Relaxed structures from a DFT study of Ir on Ga's site in Ga7AlAs8 (F-43m)

They can include metastable forms and reference structures, such as a clean host or a free molecule. Learned potentials proposed many of the starting structures, and made any amorphous part.

A periodic cell (Al4As32Ga27Ir), relaxed in r2SCAN:
64
Lattice="0 11.3396 0 -11.3396 0 0 0 0 11.3396" pbc="T T T"
Al -0.017 5.658 0.011
Ga -2.845 8.494 0.017
Al -5.682 11.323 0.011
As -1.378 1.26 1.377
As -7.099 1.414 1.409
As -9.926 4.241 1.41
As -4.242 4.232 1.411
As -7.108 7.098 1.412
As -1.43 7.072 1.426
As -4.267 9.91 1.426
As -10.081 9.961 1.378
Ga -8.552 0.014 2.803
Ga -11.327 2.789 2.804
Ga -5.676 2.829 2.83
Ga -8.51 5.665 2.83
Ga -2.843 5.66 2.838
Ga -5.679 8.498 2.838
Ga -0.021 8.489 2.846
Ga -2.849 11.318 2.846
As -4.253 1.421 4.248
As -1.416 4.232 4.238
As -7.088 4.252 4.245
As -9.919 7.087 4.249
As -7.108 9.924 4.238
As -9.935 1.406 4.27
As -4.265 7.075 4.26
As -1.43 9.908 4.264
Ga -5.664 0.014 5.659
Ga -8.501 2.839 5.661
Ga -2.835 2.83 5.671
Ga -11.326 5.676 5.66
Al -5.677 5.662 5.673
Ga -8.509 8.505 5.671
Ga -2.843 8.498 5.675
Al -0.016 11.324 5.677
As -7.07 1.428 7.067
As -1.415 1.415 7.094
As -9.912 4.27 7.067
As -4.249 4.252 7.084
As -7.087 7.091 7.084
As -1.417 7.097 7.102
As -9.925 9.925 7.094
As -4.243 9.924 7.103
Ga -8.48 0.01 8.474
Ga -2.807 0.012 8.546
Ga -5.664 2.839 8.498
Ga -11.33 2.861 8.473
Ga -8.501 5.676 8.498
Ga -2.835 5.665 8.507
Ga -11.328 8.532 8.545
Ga -5.675 8.505 8.507
As -4.273 1.404 9.93
As -9.874 1.468 9.86
As -1.416 4.24 9.921
As -7.073 4.267 9.91
As -9.936 7.067 9.93
As -4.251 7.088 9.916
As -7.101 9.924 9.921
As -1.375 9.964 10.072
Ir -11.257 0.081 11.258
Ga -2.806 2.786 11.324
Ga -8.484 2.856 11.324
Ga -5.664 5.676 11.322
Ga -8.554 8.533 11.324

A periodic cell (Al4As32Ga27Ir, charge +2), relaxed in r2SCAN:
64
Lattice="0 11.3396 0 -11.3396 0 0 0 0 11.3396" pbc="T T T"
Ga -8.503 2.837 0.045
Al -0.009 5.666 0.006
Ga -2.845 8.495 0.028
Al -5.674 11.33 0.005
Ir -0.033 11.307 0.023
As -7.072 1.421 1.417
As -1.38 1.401 1.376
As -4.244 4.248 1.421
As -9.919 4.268 1.417
As -7.091 7.097 1.42
As -1.419 7.081 1.414
As -4.259 9.922 1.414
As -9.938 9.96 1.376
Ga -8.488 0.059 2.846
Ga -5.667 2.846 2.838
Ga -11.281 2.851 2.846
Ga -8.494 5.674 2.838
Ga -2.841 5.68 2.838
Ga -5.66 8.499 2.838
Ga -0.033 8.495 2.841
Ga -2.845 11.307 2.841
As -4.247 1.421 4.243
As -1.425 4.246 4.24
As -9.918 7.093 4.243
As -7.093 9.915 4.24
As -9.929 1.411 4.272
As -7.09 4.251 4.253
As -4.264 7.076 4.259
As -1.418 9.921 4.254
Ga -5.675 0.012 5.671
Ga -8.499 2.84 5.672
Ga -2.842 2.845 5.665
Ga -11.328 5.665 5.671
Al -5.676 5.663 5.671
Ga -8.495 8.498 5.665
Ga -2.842 8.498 5.655
Al -0.01 11.33 5.67
As -7.102 1.418 7.098
As -1.42 1.42 7.069
As -9.922 4.238 7.098
As -4.259 4.251 7.084
As -7.089 7.081 7.084
As -1.426 7.095 7.087
As -9.92 9.92 7.068
As -4.245 9.914 7.087
Ga -2.85 0.058 8.483
Ga -5.676 2.84 8.497
Ga -0.048 2.838 8.499
Ga -8.5 5.664 8.497
Ga -2.842 5.672 8.49
Ga -11.283 8.49 8.484
Ga -5.668 8.498 8.49
Ga -8.502 11.291 8.499
As -4.276 1.41 9.925
As -7.102 4.237 9.92
As -1.421 4.269 9.915
As -9.929 7.064 9.925
As -4.247 7.093 9.914
As -7.071 9.918 9.915
As -1.385 9.956 9.93
As -9.996 1.344 9.992
Ga -2.849 2.851 11.277
Ga -5.674 5.666 11.324
Ga -8.489 8.491 11.278

A periodic cell (Al4As32Ga27Ir, charge -2), relaxed in r2SCAN with forces of up to 0.15 eV/Å left:
64
Lattice="0 11.3396 0 -11.3396 0 0 0 0 11.3396" pbc="T T T"
Ir -11.298 0.069 0.02
Ga -2.864 2.868 0.026
Al -0.004 5.649 0
Ga -8.47 8.464 0.014
As -1.473 1.377 1.317
As -9.984 9.869 1.265
As -7.096 1.408 1.397
As -9.919 4.228 1.401
As -4.283 4.283 1.428
As -7.05 7.056 1.427
As -1.415 7.07 1.42
As -4.246 9.911 1.417
Ga -8.566 11.289 2.743
Ga -2.827 0.037 2.797
Ga -5.676 2.823 2.829
Ga -0.043 2.78 2.763
Ga -8.506 5.655 2.826
Ga -2.835 5.669 2.841
Ga -11.291 8.507 2.783
Ga -5.659 8.499 2.835
As -9.944 1.385 4.217
As -7.089 4.243 4.247
As -1.408 4.236 4.245
As -9.914 7.079 4.248
As -7.1 9.924 4.232
As -1.401 9.924 4.205
As -4.255 1.415 4.256
As -4.245 7.089 4.276
Ga -8.512 2.81 5.64
Ga -5.66 0.009 5.659
Ga -2.826 2.819 5.675
Ga -11.319 5.67 5.657
Al -5.668 5.657 5.67
Ga -8.507 8.502 5.67
Ga -2.805 8.522 5.657
Al -0.005 11.317 5.667
As -7.076 1.407 7.059
As -1.395 1.412 7.104
As -9.916 4.245 7.055
As -4.243 4.247 7.087
As -7.077 7.084 7.083
As -1.396 7.101 7.086
As -9.915 9.919 7.102
As -4.214 9.938 7.097
Ga -8.501 0.04 8.514
Ga -11.279 2.825 8.523
Ga -5.664 2.817 8.49
Ga -8.5 5.652 8.484
Ga -2.816 5.669 8.498
Ga -5.654 8.511 8.496
Ga -11.326 8.523 8.574
Ga -2.76 11.33 8.593
As -9.928 1.385 9.923
As -4.257 1.418 9.936
As -1.414 4.237 9.915
As -7.069 4.25 9.902
As -9.898 7.048 9.929
As -4.244 7.082 9.908
As -7.088 9.91 9.912
As -1.312 9.962 10.087
Ga -8.509 2.82 11.279
Ga -5.663 5.672 11.316
Ga -2.814 8.503 11.327
Al -5.671 11.318 11.337

A periodic cell (Al4As32Ga27Ir, charge -2, atomic moments summing to 1.4 μB), relaxed in r2SCAN:
64
Lattice="0 11.3396 0 -11.3396 0 0 0 0 11.3396" pbc="T T T"
Ga -2.815 2.788 0.029
Al -0.014 5.658 0.009
Ga -8.552 8.524 0.029
Al -5.682 11.325 0.009
As -1.376 1.319 1.37
As -7.105 1.41 1.417
As -9.93 4.234 1.417
As -4.254 4.252 1.412
As -7.088 7.087 1.412
As -1.423 7.095 1.417
As -4.244 9.918 1.416
As -10.021 9.964 1.371
Ga -2.827 0.03 2.821
Ga -5.677 2.83 2.829
Ga -0.035 2.788 2.808
Ga -8.51 5.663 2.828
Ga -2.834 5.673 2.83
Ga -11.31 8.512 2.821
Ga -5.667 8.506 2.829
Ga -8.551 11.305 2.808
As -1.416 4.253 4.249
As -7.087 9.924 4.249
As -1.42 9.919 4.239
As -9.936 1.404 4.26
As -4.26 1.424 4.257
As -7.092 4.248 4.25
As -9.916 7.079 4.257
As -4.259 7.081 4.258
Ga -5.666 0.012 5.661
Ga -8.511 2.829 5.665
Ga -2.833 2.831 5.673
Ga -11.328 5.674 5.661
Al -5.677 5.663 5.671
Ga -8.509 8.507 5.673
Ga -2.832 8.508 5.663
Al -0.014 11.326 5.678
As -7.076 1.418 7.072
As -1.423 1.411 7.101
As -4.254 4.25 7.087
As -9.922 4.264 7.072
As -7.09 7.085 7.087
As -1.416 7.085 7.083
As -9.93 9.917 7.102
As -4.255 9.923 7.082
Ga -8.504 0.03 8.5
Ga -11.31 2.836 8.5
Ga -5.669 2.83 8.506
Ga -8.509 5.671 8.506
Ga -2.832 5.663 8.506
Ga -5.677 8.508 8.506
Ga -0.036 8.526 8.546
Ga -2.814 11.305 8.546
As -9.893 1.447 9.887
As -4.265 1.404 9.93
As -1.423 4.234 9.926
As -7.074 4.265 9.918
As -9.936 7.075 9.93
As -4.261 7.079 9.912
As -7.106 9.917 9.926
As -1.373 9.968 10.016
Ir -11.271 0.069 11.27
Ga -8.503 2.836 11.303
Ga -5.665 5.675 11.326
Ga -2.825 8.515 11.303

A periodic cell (Al4As32Ga27Ir, charge -4), relaxed in r2SCAN with forces of up to 0.14 eV/Å left:
64
Lattice="0 11.3396 0 -11.3396 0 0 0 0 11.3396" pbc="T T T"
Ga -2.785 2.809 0.045
Al -5.675 11.321 0.001
Ga -8.582 8.533 0.064
As -10.091 10.05 1.268
As -7.112 1.401 1.41
As -1.373 1.419 1.423
As -9.936 4.223 1.415
As -4.274 4.261 1.402
As -7.062 7.097 1.413
As -1.417 7.101 1.401
As -4.207 9.927 1.398
Ga -2.805 0.063 2.802
Ga -5.681 2.821 2.825
Ga -8.507 5.668 2.81
Ga -2.831 5.675 2.817
Ga -5.633 8.503 2.825
Ga -11.278 8.559 2.764
Ga -8.58 11.256 2.782
Ga -0.049 2.818 2.863
As -7.101 4.244 4.243
As -9.92 7.095 4.229
As -7.064 9.914 4.23
As -1.419 9.924 4.219
As -9.911 1.401 4.252
As -4.27 1.418 4.265
As -1.424 4.279 4.263
As -4.25 7.068 4.258
Ga -11.309 5.673 5.643
Ga -2.828 8.507 5.65
Ga -5.689 0.013 5.663
Ga -8.501 2.81 5.683
Ga -2.843 2.832 5.672
Al -5.683 5.65 5.671
Ga -8.506 8.511 5.656
Al -0.007 11.324 5.664
As -1.422 7.055 7.04
As -7.086 1.399 7.1
As -1.416 1.412 7.084
As -9.922 4.249 7.072
As -4.276 4.226 7.1
As -7.099 7.078 7.08
As -9.934 9.908 7.098
As -4.272 9.919 7.065
Ga -8.565 0.058 8.549
Ga -11.28 2.797 8.523
Ga -5.663 2.776 8.548
Ga -8.5 5.635 8.511
Ga -2.842 5.653 8.494
Ga -5.685 8.503 8.504
Ga -0.05 8.459 8.5
Ga -2.783 11.278 8.514
As -4.202 1.38 9.944
As -7.084 4.225 9.928
As -1.415 4.236 9.909
As -9.914 7.067 9.916
As -4.271 7.062 9.905
As -7.119 9.915 9.924
As -1.376 9.895 9.903
As -10.033 1.34 9.987
Ir -0.169 0.053 11.265
Ga -8.56 2.775 11.269
Ga -5.689 5.666 11.31
Al -0.007 5.657 11.336
Ga -2.804 8.52 11.266

A periodic cell (Al4As32Ga27Ir, charge -3, atomic moments summing to 0.7 μB), relaxed in r2SCAN:
64
Lattice="0 11.3396 0 -11.3396 0 0 0 0 11.3396" pbc="T T T"
Al -0.013 5.654 0.001
Ga -8.569 8.542 0.028
Al -5.68 11.319 0.002
Ga -2.795 2.79 0.054
As -10.056 10.021 1.3
As -7.105 1.409 1.408
As -1.356 1.38 1.435
As -9.93 4.233 1.415
As -4.264 4.257 1.409
As -7.088 7.09 1.399
As -1.422 7.095 1.405
As -4.221 9.923 1.402
Ga -2.813 0.05 2.812
Ga -5.679 2.825 2.828
Ga -0.049 2.835 2.846
Ga -8.511 5.668 2.819
Ga -2.836 5.678 2.823
Ga -11.29 8.538 2.777
Ga -5.662 8.512 2.808
Ga -8.57 11.293 2.778
As -7.1 4.244 4.246
As -9.923 7.086 4.242
As -4.275 7.08 4.243
As -7.086 9.925 4.232
As -1.419 9.915 4.221
As -9.935 1.408 4.252
As -4.269 1.42 4.262
As -1.43 4.276 4.269
Ga -2.836 8.503 5.641
Ga -5.676 0.01 5.659
Ga -8.509 2.817 5.671
Ga -2.838 2.826 5.675
Ga -11.323 5.667 5.658
Al -5.685 5.657 5.666
Ga -8.509 8.508 5.659
Al -0.012 11.319 5.666
As -1.437 7.053 7.045
As -7.082 1.403 7.082
As -1.418 1.403 7.094
As -9.926 4.243 7.083
As -4.267 4.236 7.087
As -7.099 7.079 7.08
As -9.934 9.906 7.093
As -4.263 9.913 7.067
Ga -8.547 0.054 8.52
Ga -11.286 2.787 8.531
Ga -5.663 2.804 8.516
Ga -2.839 5.647 8.501
Ga -8.506 5.653 8.508
Ga -5.681 8.5 8.501
Ga -0.054 8.47 8.486
Ga -2.795 11.273 8.53
As -4.233 1.387 9.937
As -7.079 4.24 9.921
As -1.418 4.223 9.919
As -9.935 7.071 9.915
As -4.269 7.064 9.903
As -7.113 9.92 9.91
As -1.359 9.886 9.94
As -9.972 1.352 9.977
Ir -0.105 0.046 11.272
Ga -8.539 2.802 11.277
Ga -5.677 5.667 11.313
Ga -2.814 8.511 11.276

A periodic cell (Al4As32Ga27Ir, charge -1, atomic moments summing to 0.7 μB), relaxed in r2SCAN:
64
Lattice="0 11.3396 0 -11.3396 0 0 0 0 11.3396" pbc="T T T"
Ga -2.843 2.829 0.009
Al -0.016 5.659 0.006
Ga -8.512 8.497 0.008
Ga -2.841 8.499 0.01
Al -5.681 11.323 0.006
As -1.427 1.315 1.33
As -10.027 9.911 1.329
As -7.101 1.412 1.408
As -9.928 4.239 1.409
As -4.267 4.259 1.423
As -7.08 7.074 1.422
As -1.427 7.075 1.428
As -4.263 9.913 1.429
Ga -2.837 0.011 2.823
Ga -5.679 2.827 2.833
Ga -0.017 2.779 2.779
Ga -8.513 5.662 2.833
Ga -2.842 5.665 2.843
Ga -11.33 8.501 2.823
Ga -5.675 8.499 2.842
Ga -8.563 11.324 2.778
As -9.941 1.4 4.248
As -7.091 4.25 4.248
As -1.413 4.232 4.239
As -7.108 9.928 4.238
As -1.422 9.917 4.242
As -4.256 1.419 4.254
As -9.921 7.084 4.254
As -4.259 7.081 4.271
Ga -5.666 0.013 5.66
Ga -8.51 2.829 5.656
Ga -2.832 2.826 5.674
Ga -11.328 5.674 5.66
Al -5.678 5.662 5.677
Ga -8.514 8.508 5.674
Ga -2.83 8.51 5.672
Al -0.015 11.325 5.675
As -7.077 1.42 7.066
As -1.412 1.414 7.102
As -9.919 4.262 7.065
As -4.248 4.252 7.086
As -7.088 7.092 7.087
As -1.409 7.101 7.1
As -9.927 9.926 7.103
As -4.238 9.932 7.101
Ga -8.491 0.024 8.497
Ga -5.671 2.835 8.495
Ga -11.316 2.85 8.497
Ga -8.504 5.668 8.495
Ga -2.831 5.671 8.506
Ga -5.669 8.509 8.506
Ga -2.8 0.006 8.568
Ga -11.335 8.536 8.567
As -4.276 1.418 9.933
As -9.889 1.451 9.88
As -1.422 4.242 9.921
As -7.074 4.264 9.91
As -9.921 7.063 9.932
As -4.252 7.088 9.916
As -7.098 9.918 9.921
As -1.37 9.966 10.074
Ir -11.268 0.071 11.279
Ga -8.493 2.848 11.313
Ga -5.665 5.675 11.324

A periodic cell (Al4As32Ga27Ir, charge +1, atomic moments summing to 0.7 μB), relaxed in r2SCAN with forces of up to 0.11 eV/Å left:
64
Lattice="0 11.3396 0 -11.3396 0 0 0 0 11.3396" pbc="T T T"
Ga -8.5 2.846 0.001
Al -0.018 5.663 0.01
Ga -2.854 8.492 0.021
Al -5.683 11.328 0.01
As -1.399 1.344 1.389
As -7.092 1.422 1.41
As -4.25 4.245 1.42
As -9.924 4.255 1.411
As -7.101 7.096 1.419
As -1.427 7.082 1.42
As -9.997 9.949 1.391
As -4.265 9.918 1.42
Ga -8.514 0.042 2.833
Ga -11.309 2.832 2.83
Ga -5.677 2.838 2.833
Ga -8.506 5.668 2.834
Ga -2.846 5.676 2.837
Ga -5.671 8.501 2.838
Ga -0.028 8.493 2.847
Ga -2.856 11.318 2.848
As -1.429 4.246 4.243
As -7.091 4.253 4.25
As -9.923 7.088 4.248
As -7.101 9.918 4.243
As -9.938 1.411 4.27
As -4.259 1.425 4.251
As -4.269 7.077 4.26
As -1.43 9.917 4.256
Ga -5.675 0.016 5.668
Ga -8.503 2.842 5.665
Ga -2.841 2.838 5.67
Ga -11.33 5.671 5.668
Al -5.682 5.666 5.673
Ga -8.508 8.504 5.669
Ga -2.847 8.5 5.663
Al -0.018 11.327 5.672
As -7.09 1.427 7.083
As -1.416 1.422 7.081
As -9.918 4.256 7.082
As -4.26 4.253 7.082
As -7.093 7.089 7.084
As -1.429 7.095 7.093
As -9.924 9.929 7.082
As -4.251 9.918 7.093
Ga -2.837 0.041 8.504
Ga -5.671 2.841 8.497
Ga -0.008 2.847 8.49
Ga -8.504 5.674 8.497
Ga -2.844 5.668 8.498
Ga -11.309 8.51 8.505
Ga -5.677 8.503 8.498
Ga -8.498 11.336 8.491
As -9.95 1.395 9.94
As -4.278 1.407 9.929
As -7.091 4.255 9.911
As -1.418 4.256 9.914
As -9.94 7.068 9.927
As -4.258 7.089 9.914
As -7.09 9.928 9.915
As -1.402 9.947 9.989
Ir -0.001 0.001 11.331
Ga -2.838 2.832 11.296
Ga -5.675 5.67 11.321
Ga -8.515 8.507 11.295

A periodic cell (Al4As32Ga27Ir), relaxed in r2SCAN:
64
Lattice="0 11.3396 0 -11.3396 0 0 0 0 11.3396" pbc="T T T"
Ga -11.326 0.033 0.039
Ga -2.799 2.845 0.03
Ga -2.83 8.502 0.004
Al -5.677 11.336 0.012
As -9.857 4.311 1.345
As -7.094 1.425 1.417
As -4.255 4.252 1.416
As -7.069 7.105 1.405
As -1.406 7.079 1.412
As -9.92 9.916 1.419
As -4.243 9.926 1.412
As -1.367 1.468 1.566
Ga -8.55 0.045 2.827
Ga -5.668 2.831 2.837
Ir -11.241 2.92 2.752
Ga -2.797 5.634 2.824
Ga -8.479 5.693 2.82
Ga -5.656 8.512 2.818
Ga -0.004 8.503 2.836
Ga -2.84 11.333 2.851
As -10.089 1.439 4.233
As -1.37 4.095 4.206
As -7.094 4.251 4.243
As -9.921 7.079 4.245
As -7.105 9.935 4.243
As -4.265 1.407 4.263
As -4.247 7.061 4.251
As -1.431 9.903 4.258
Ga -8.548 2.841 5.627
Ga -11.326 5.627 5.637
Ga -2.844 2.818 5.68
Al -5.677 5.657 5.67
Ga -8.506 8.503 5.665
Ga -2.843 8.488 5.668
Ga -5.682 11.335 5.671
Al -0.046 11.312 5.698
As -7.103 1.423 7.072
As -1.433 1.409 7.106
As -9.92 4.25 7.093
As -4.246 4.257 7.083
As -7.083 7.09 7.079
As -1.412 7.071 7.072
As -9.916 9.927 7.08
As -4.255 9.919 7.088
Ga -8.506 0.002 8.503
Ga -5.656 2.849 8.496
Ga -0.004 2.832 8.504
Ga -8.497 5.681 8.499
Ga -2.83 5.665 8.504
Ga -11.318 8.512 8.496
Ga -5.669 8.506 8.502
Ga -2.843 11.338 8.52
As -9.921 1.423 9.926
As -4.248 1.415 9.947
As -7.065 4.266 9.9
As -1.406 4.257 9.927
As -9.914 7.102 9.906
As -4.246 7.088 9.919
As -7.083 9.929 9.918
As -1.413 9.934 9.938
Ga -8.472 2.846 11.305
Al -11.321 5.692 11.314
Ga -5.664 5.677 11.332
Ga -8.497 8.509 11.328

A periodic cell (Al4As32Ga27Ir, atomic moments summing to 1.3 μB), relaxed in r2SCAN:
64
Lattice="0 11.3396 0 -11.3396 0 0 0 0 11.3396" pbc="T T T"
Ga -11.32 0.036 0.037
Ga -8.497 2.846 0.004
Ga -2.832 2.863 0.003
Al -11.336 5.659 0.015
As -7.076 1.419 1.407
As -9.948 4.219 1.439
As -4.266 4.267 1.41
As -7.087 7.092 1.405
As -1.415 7.094 1.409
As -9.909 9.924 1.42
As -4.244 9.929 1.409
As -1.405 1.484 1.491
Ga -2.838 0.002 2.846
Ga -5.668 2.836 2.83
Ga -8.501 5.666 2.821
Ga -2.852 5.694 2.818
Ga -5.66 8.504 2.82
Ga 0.001 8.509 2.829
Ga -8.468 11.332 2.828
Ir -11.324 2.827 2.872
As -9.93 1.388 4.223
As -1.448 4.206 4.178
As -7.083 4.256 4.245
As -9.919 7.086 4.241
As -4.263 1.415 4.255
As -4.261 7.092 4.261
As -7.07 9.909 4.257
As -1.413 9.922 4.251
Ga -8.5 2.834 5.649
Ga -11.331 5.641 5.626
Ga -2.843 2.833 5.666
Al -5.674 5.668 5.67
Ga -8.501 8.502 5.669
Ga -2.832 8.508 5.663
Al -11.336 11.33 5.669
Ga -5.664 11.334 5.674
As -7.084 1.414 7.085
As -1.41 1.421 7.074
As -9.922 4.245 7.072
As -4.251 4.26 7.084
As -7.086 7.086 7.084
As -1.413 7.076 7.069
As -9.917 9.92 7.088
As -4.242 9.923 7.093
Ga -8.502 0 8.506
Ga -2.824 0.012 8.499
Ga -5.661 2.847 8.504
Ga 0 2.835 8.499
Ga -8.507 5.675 8.497
Ga -2.831 5.672 8.499
Ga -11.32 8.503 8.505
Ga -5.668 8.508 8.499
As -9.918 1.425 9.924
As -4.244 1.414 9.926
As -7.087 4.258 9.911
As -1.409 4.26 9.917
As -9.93 7.075 9.926
As -4.248 7.093 9.917
As -7.082 9.924 9.92
As -1.408 9.943 9.932
Al -5.665 -0.001 11.337
Ga -5.676 5.679 11.324
Ga -8.505 8.503 11.325
Ga -2.828 8.513 11.334

A periodic cell (Al4As32Ga27Ir, charge +2), relaxed in r2SCAN:
64
Lattice="0 11.3396 0 -11.3396 0 0 0 0 11.3396" pbc="T T T"
Ga -8.503 2.783 0
Al -0.05 5.654 0.01
As -7.068 1.412 1.413
As -1.387 1.444 1.433
As -4.265 4.245 1.414
As -7.103 7.067 1.415
As -1.418 7.099 1.414
As -9.922 9.903 1.419
As -4.245 9.921 1.414
As -9.993 4.172 1.495
Ga -5.667 2.829 2.836
Ga -2.849 5.688 2.781
Ga -5.672 8.494 2.822
Ga -0.005 8.503 2.837
Ga -8.485 11.327 2.78
Ir -0.033 2.794 2.865
Ga -8.502 5.667 2.881
Ga -2.846 11.322 2.866
As -9.941 1.445 4.218
As -1.383 4.228 4.215
As -4.262 1.412 4.253
As -7.071 4.25 4.253
As -9.921 7.099 4.255
As -4.251 7.073 4.262
As -7.093 9.923 4.26
As -1.416 9.91 4.252
Ga -2.846 2.798 5.682
Ga -8.485 2.879 5.678
Ga -11.286 5.681 5.681
Al -5.671 5.669 5.68
Ga -8.494 8.502 5.681
Ga -2.838 8.503 5.668
Ga -5.666 11.33 5.675
Al -0.034 11.318 5.686
As -7.093 1.404 7.082
As -1.416 1.412 7.093
As -9.92 4.245 7.102
As -4.247 4.252 7.081
As -7.087 7.08 7.095
As -1.424 7.077 7.08
As -9.92 9.917 7.083
As -4.253 9.913 7.088
Ga -5.671 2.842 8.51
Ga -0.004 2.827 8.501
Ga -8.501 5.675 8.515
Ga -2.841 5.673 8.5
Ga -11.324 8.491 8.513
Ga -5.671 8.503 8.502
Ga -8.497 11.321 8.501
Ga -2.84 11.336 8.499
As -9.92 1.409 9.905
As -4.252 1.398 9.931
As -7.102 4.247 9.937
As -1.418 4.25 9.903
As -9.931 7.056 9.946
As -4.26 7.082 9.921
As -7.089 9.908 9.923
As -1.426 9.924 9.925
Ga -2.848 2.878 11.31
Ga -5.678 5.671 11.333
Ga -8.503 8.489 11.329
Ga -2.841 8.503 11.331
Ga -11.288 11.323 11.321
Al -5.671 11.32 11.336

A periodic cell (Al4As32Ga27Ir, charge -2, atomic moments summing to 1.4 μB), relaxed in r2SCAN:
64
Lattice="0 11.3396 0 -11.3396 0 0 0 0 11.3396" pbc="T T T"
Ga -0.04 0.026 0.041
Ga -2.809 2.787 0.031
Al -11.317 5.659 0.008
Ga -5.666 5.667 0.003
Ga -8.51 8.501 0
Ga -2.825 8.499 0.003
Al -5.682 11.334 0.007
As -7.097 1.413 1.421
As -4.241 4.25 1.417
As -9.86 4.3 1.366
As -7.069 7.103 1.414
As -1.417 7.069 1.423
As -9.92 9.929 1.419
As -4.255 9.914 1.403
As -1.364 1.472 1.514
Ga -2.821 0.013 2.79
Ga -5.666 2.832 2.835
Ir -11.253 2.918 2.751
Ga -8.494 5.673 2.805
Ga -11.338 8.503 2.834
Ga -5.657 8.511 2.822
Ga -8.547 0.039 2.876
Ga -2.809 5.635 2.879
As -10.029 1.448 4.22
As -1.365 4.153 4.197
As -7.082 9.925 4.244
As -1.421 9.93 4.248
As -4.236 1.415 4.251
As -7.096 4.248 4.254
As -9.926 7.07 4.254
As -4.263 7.083 4.26
Ga -8.546 2.792 5.628
Ga -0.039 5.626 5.641
Al -11.332 0.005 5.662
Ga -5.666 0.007 5.66
Ga -2.822 2.876 5.654
Al -5.681 5.66 5.674
Ga -8.506 8.504 5.66
Ga -2.832 8.504 5.661
As -7.082 1.423 7.082
As -1.421 1.421 7.078
As -9.92 4.249 7.079
As -4.254 4.264 7.094
As -7.092 7.087 7.087
As -1.412 7.092 7.085
As -9.918 9.927 7.081
As -4.248 9.927 7.083
Ga -8.506 0.008 8.504
Ga -2.83 0.008 8.504
Ga -11.338 2.833 8.505
Ga -5.658 2.847 8.496
Ga -8.509 5.668 8.507
Ga -2.826 5.668 8.508
Ga -11.319 8.511 8.497
Ga -5.666 8.507 8.5
As -9.926 1.412 9.939
As -4.264 1.408 9.923
As -1.418 4.246 9.937
As -7.069 4.255 9.907
As -9.931 7.088 9.919
As -4.249 7.085 9.925
As -7.091 9.92 9.92
As -1.413 9.922 9.916
Ga -8.494 2.861 11.334

A periodic cell (Al4As32Ga27Ir, charge -1, atomic moments summing to 0.7 μB), relaxed in r2SCAN with forces of up to 0.10 eV/Å left:
64
Lattice="0 11.3396 0 -11.3396 0 0 0 0 11.3396" pbc="T T T"
Ga -2.812 2.84 0.046
Al -11.317 5.671 0.007
Ga -2.824 8.507 0.001
Al -5.67 11.337 0.007
Ga -11.334 0.049 0.064
As -7.086 1.412 1.418
As -9.856 4.299 1.366
As -4.269 4.266 1.416
As -7.071 7.106 1.406
As -1.415 7.079 1.416
As -9.91 9.92 1.425
As -4.244 9.923 1.41
As -1.389 1.482 1.564
Ga -5.669 2.83 2.835
Ir -11.27 2.923 2.754
Ga -8.478 5.682 2.814
Ga -2.836 5.664 2.845
Ga -5.655 8.511 2.821
Ga -0.003 8.504 2.833
Ga -2.841 11.338 2.843
Ga -8.507 0.011 2.858
As -10.026 1.415 4.181
As -1.425 4.139 4.159
As -7.091 4.248 4.25
As -9.921 7.075 4.242
As -4.264 1.407 4.266
As -4.267 7.084 4.262
As -7.077 9.911 4.255
As -1.422 9.915 4.26
Ga -8.545 2.802 5.609
Ga -0.011 5.612 5.609
Ga -2.838 2.844 5.661
Al -5.679 5.659 5.676
Ga -8.508 8.5 5.668
Ga -2.837 8.495 5.668
Al -11.337 11.337 5.66
Ga -5.676 11.333 5.678
As -7.097 1.421 7.08
As -1.417 1.416 7.079
As -9.923 4.238 7.068
As -4.249 4.258 7.089
As -7.09 7.085 7.086
As -1.409 7.068 7.071
As -9.921 9.927 7.082
As -4.245 9.921 7.096
Ga -8.51 0.003 8.508
Ga -2.828 0.011 8.511
Ga -5.657 2.846 8.496
Ga -0.002 2.833 8.503
Ga -8.512 5.67 8.495
Ga -2.826 5.663 8.507
Ga -11.319 8.51 8.498
Ga -5.669 8.505 8.503
As -9.918 1.428 9.937
As -4.245 1.418 9.938
As -7.072 4.259 9.896
As -1.408 4.253 9.937
As -9.928 7.089 9.914
As -4.244 7.09 9.92
As -7.085 9.926 9.921
As -1.404 9.943 9.938
Ga -8.472 2.856 11.333
Ga -5.674 5.677 11.327
Ga -8.506 8.503 11.329

A periodic cell (Al4As32Ga27Ir, charge -1, atomic moments summing to 2 μB), relaxed in r2SCAN:
64
Lattice="0 11.3396 0 -11.3396 0 0 0 0 11.3396" pbc="T T T"
Ga -0.009 0.008 0.001
Ga -8.509 2.854 0.009
Al -11.329 5.65 0.018
Ga -5.668 5.668 -0.001
As -7.082 1.415 1.409
As -1.394 1.44 1.43
As -9.944 4.224 1.444
As -4.244 4.254 1.415
As -7.083 7.089 1.412
As -1.416 7.086 1.412
As -9.919 9.929 1.415
As -4.254 9.92 1.407
Ga -8.505 0.013 2.843
Ga -2.824 0.009 2.808
Ga -5.668 2.837 2.831
Ir -0.003 2.825 2.842
Ga -8.509 5.659 2.814
Ga -2.828 5.671 2.847
Ga -11.337 8.506 2.831
Ga -5.665 8.504 2.823
As -9.934 1.429 4.24
As -4.241 1.421 4.246
As -1.393 4.237 4.228
As -9.917 7.085 4.249
As -1.413 9.932 4.246
As -7.082 4.259 4.252
As -4.26 7.091 4.258
As -7.075 9.922 4.25
Al -11.325 0.006 5.662
Ga -5.66 0.007 5.662
Ga -8.504 2.825 5.655
Ga -2.825 2.859 5.659
Al -5.674 5.672 5.674
Ga -0.009 5.667 5.66
Ga -8.499 8.506 5.665
Ga -2.829 8.511 5.66
As -7.076 1.418 7.087
As -1.413 1.421 7.075
As -9.919 4.253 7.079
As -4.254 4.262 7.088
As -7.088 7.09 7.092
As -1.415 7.097 7.087
As -9.916 9.922 7.085
As -4.246 9.928 7.079
Ga -8.501 0.004 8.502
Ga -2.83 0.009 8.496
Ga -11.337 2.836 8.501
Ga -5.663 2.845 8.502
Ga -8.507 5.671 8.505
Ga -2.829 5.673 8.502
Ga -11.323 8.504 8.504
Ga -5.661 8.51 8.499
As -9.917 1.419 9.924
As -4.261 1.409 9.917
As -7.083 4.255 9.917
As -1.415 4.255 9.922
As -9.928 7.078 9.93
As -4.252 7.085 9.921
As -7.089 9.916 9.917
As -1.416 9.921 9.91
Ga -2.829 2.821 11.337
Ga -8.507 8.502 11.337
Ga -2.831 8.507 11.334
Al -5.674 11.333 11.335
